Calculated properties

the gas-phase ligand exchange MoO2Cl2 + AlH3 → MoH(O)2Cl + AlH2Cl
functional: ωB97M-V//ωB97X-D3(BJ)
remark: not checked against measurements
enthalpy of the singlet transition state for step 2 of 2 relative to the separated reactants at 298 K: -59.9 kJ mol⁻¹

gas-phase formation of Rh(SiH3)(CO)2 and SiH3CH2CHCH2 from Rh(CH2CHCH2)(CO)2 and Si2H6 by silylation
functional: r²SCAN-D4//ωB97X-D3(BJ)
remark: not checked against measurements
enthalpy of the singlet transition state for step 2 of 2 relative to the separated reactants at 298 K: 13.4 kJ mol⁻¹

gas-phase oxidative addition RhCp + Si2H6 → Rh(SiH3)2Cp
functional: ωB97M-V//ωB97X-D3(BJ)
remark: this method missed its lab check on activation energies
enthalpy change from the isolated reactants to the transition state of step 2 of 2 on the S = 1 surface at 298 K: -124.4 kJ mol⁻¹

gas-phase formation of Pt(SiH3)Cl(CO)2 and HCl from PtCl2(CO)2 and SiH4 by silylation
functional: PBE0-D3(BJ)//ωB97X-D3(BJ)
remark: not checked against measurements
enthalpy of the singlet transition state for step 2 of 2 relative to the separated reactants at 298 K: 88.1 kJ mol⁻¹

the gas-phase ligand exchange Mo(CH2CHCH2)Cp(CO)2 + Zn(C2H5)2 → Mo(C2H5)Cp(CO)2 + Zn(CH2CHCH2)(C2H5)
functional: PW6B95-D3(BJ)//ωB97X-D3(BJ)
remark: not checked against measurements
enthalpy of the singlet transition state for step 1 of 2 relative to the separated reactants at 298 K: 110.7 kJ mol⁻¹

gas-phase reaction HfCpCl3 + HOSiH2OSiH2OH → Hf(OSiH2OSiH2OH)Cl3 + CpH, path: direct proton transfer from the second OH; second reactant: a molecular model of a pair of neighbouring silanols; surface modeled: silica
functional: PBE0-D3(BJ)//ωB97X-D3(BJ)
remark: not checked against measurements
enthalpy of the singlet transition state for step 1 of 2 relative to the separated reactants at 298 K: 16.2 kJ mol⁻¹

the gas-phase oxidative addition Ru(CO)3 + H2 → RuH2(CO)3
functional: PW6B95-D3(BJ)//ωB97X-D3(BJ)
remark: the same calculation in ωB97M-V missed its lab check on activation energies
enthalpy of the singlet transition state for step 2 of 2 relative to the separated reactants at 298 K: -67.5 kJ mol⁻¹

vapor-phase ligand metathesis of TiBr4 with Al(CH3)3 giving Ti(CH3)Br3 and Al(CH3)2Br
functional: ωB97M-V//ωB97X-D3(BJ)
remark: not checked against measurements
enthalpy of the singlet transition state for step 1 of 2 relative to the separated reactants at 298 K: -8.5 kJ mol⁻¹

addition reaction MoO2Cl2 + NH3 → Mo(NH2O)(OH)Cl2 in the gas phase
functional: r²SCAN-D4//ωB97X-D3(BJ)
remark: not checked against measurements; spin-contaminated; part of the path wasn't followed, so the barrier may be higher
enthalpy of the singlet transition state for step 2 of 2 relative to the separated reactants at 298 K: 341.4 kJ mol⁻¹

vapor-phase ligand metathesis of Rh(CH2CHCH2)(CO)2 with Al(CH3)3 giving Rh(CH3)(CO)2 and Al(CH2CHCH2)(CH3)2
functional: PW6B95-D3(BJ)//ωB97X-D3(BJ)
remark: not checked against measurements
enthalpy of the singlet transition state for step 1 of 2 relative to the separated reactants at 298 K: 24.9 kJ mol⁻¹

the gas-phase abstraction HfI4 + H → HfI3 + HI
functional: PW6B95-D3(BJ)//ωB97X-D3(BJ)
remark: the same calculation in ωB97M-V missed its lab check on activation energies; the saddle lies below the separated products; a lower saddle may exist; part of the path wasn't followed, so the barrier may be higher; strong spin-orbit coupling is left out
transition-state enthalpy at 298 K (relative to the separated reactants, doublet path): 44.7 kJ/mol

insertion RhCl3(g) + SiH2(g) → Rh(SiH2Cl)Cl2(g)
functional: r²SCAN-D4//ωB97X-D3(BJ)
remark: the same calculation in ωB97M-V missed its lab check on activation energies; a ground state's spin is unsure
enthalpy of the singlet transition state for step 2 of 2 relative to the separated reactants at 298 K: -412.4 kJ mol⁻¹

gas-phase silylation Ir(acac)(CO)2 + SiH2Cl2 → Ir(SiHCl2)(CO)2 + Hacac, Hacac: acetylacetone (enol), acac: acetylacetonate
functional: PW6B95-D3(BJ)//ωB97X-D3(BJ)
remark: not checked against measurements
enthalpy of the singlet transition state for step 1 of 2 relative to the separated reactants at 298 K: 50.3 kJ mol⁻¹

gas-phase silylation Rh(C2H4)2(acac) + Si2H6 → Rh(C2H4)2(SiH3) + SiH3OC(CH3)(CHC(CH3)(O)), acac: acetylacetonate
functional: ωB97M-V//ωB97X-D3(BJ)
remark: not checked against measurements; a far lower saddle may exist
enthalpy of the singlet transition state for step 2 of 2 relative to the separated reactants at 298 K: 25.6 kJ mol⁻¹

ligand-exchange reaction Ir(acac)(CO)2 + SiH2I2 → IrI(CO)2 + SiH2IOC(CH3)(CHC(CH3)(O)) in the gas phase, acac: acetylacetonate
functional: ωB97M-V//ωB97X-D3(BJ)
remark: not checked against measurements
enthalpy of the singlet transition state for step 1 of 2 relative to the separated reactants at 298 K: 65.2 kJ mol⁻¹

gas-phase formation of Rh(SiHCl2)(CO)2 and HCl from RhCl(CO)2 and SiH2Cl2 by silylation
functional: r²SCAN-D4//ωB97X-D3(BJ)
remark: not checked against measurements; a lower saddle may exist
enthalpy of the singlet transition state for step 2 of 2 relative to the separated reactants at 298 K: -11.3 kJ mol⁻¹